DFT results

Crystal & Space group & Method & Result \\
\hline
La3AgGeSe7 & P6_3 & r²SCAN+rVV10 & atomic volume 25.9 Å3/atom \\
Mg2GeSiN4 & Pmn2_1 & DFT-r2SCAN & magnitude of e²qQ/h at the Ge site 17.2 MHz; highest-frequency Ge NQR line 2.76 MHz; electric field gradient (EFG) Vzz at silicon nuclei -0.99 ×10²¹ V/m²; Si quadrupolar asymmetry parameter ηQ 0.83 \\